Ni(CH3CH(CH2)NCHCHNCH(CH3)CH3) adsorbed on Al-terminated NiAl(100) | rev-vdW-DF2 (remark: this method missed its lab check) | formation energy relative to Ni(s), CH4(g), NH3(g) and H2(g) 4.09 eV
hexagonal ZrB2 [#191], Cr atom occupying a Zr lattice site (Cr_Zr) | PBEsol on r2SCAN geometries (remark: not checked against measurements; may not be converged with the cell's size) | solution energy of Cr relative to bulk Cr and bulk Zr 3.58 eV
orthorhombic HfO2 [#29], defect pair of a native O interstitial and a Ti atom occupying a Hf lattice site (O_i–Ti_Hf), charge +1, spin 1/2, about C1 symmetry, nucleus: O with 1 Ti at 2.04 Å and 2 Hf at 2.04 to 2.17 Å, 2.43 Å from the atom with the most spin | r2SCAN on HSE06 geometries (remark: this charge is never the stable one; the electron may be partly the host's own; the sign means little, as η is near 1) | ¹⁷O nuclear quadrupole coupling e²Qq/h -1.57 MHz
β-Si3N4(0001) with 6.0 F and 6.0 NH per nm², etch step (*N)SiF3 + HCl(g) → *NH + SiClF3(g) (HCl breaking the last Si-N back bond; once the site has reacted with 2 HF), 1.50 nm² cell | HSE06-D3(BJ)//r2SCAN+rVV10 with a CCSD(T) cluster correction (remark: r2SCAN+rVV10 missed its lab check on barriers) | E(TS) − E(adsorbed reactants) 1.59 eV | transition-state energy minus the sum of the isolated reactant energies 1.31 eV | reverse barrier height measured from the adsorbed product state 1.83 eV